First-principles data

## hafnium titanium niobium nitride (Hf₂TiNbN₄) [Imma], Imma ordering, 62% unlike pairs
TPSS results
remark: doubtful: it includes the strain energy of another functional's geometry
formation enthalpy: -1.64 eV atom⁻¹

## zinc-blende CdS, at 2 GPa
HSE06@PBE results
computed bandgap energy: 2.10 eV
observed: CdS (sphalerite, F-43m) at ambient pressure: band gap = 2.42 eV (298 K)

## HfSSe, nanosheet, under an in-plane biaxial strain of +2.4%
rSCAN results
E(ε) − E(0): 11.79 meV atom⁻¹
mean normal membrane stress (tension positive): 2.123 N/m

## Na₄Ca₂CS₂ [P4/mmm]
PBE results
average volume per atom: 23.3 Å³/atom

## NaNiVF6 [P42nm]
PBE+U results
average volume per atom: 12.6 Å³/atom

## LaYAl2O6 [Pm]
PBE results
mean radius of the first coordination shell around the aluminum site: 2.057 Å

## Ba2AlTaO6 [P4/mmm], +1.8% shear strain between [100] and [001]
HSE06@PBE results
computed bandgap energy: 2.80 eV

## GaBN₂ [P3m1]
mBJ results
orientationally averaged effective hole mass (harmonic average): 0.797 m0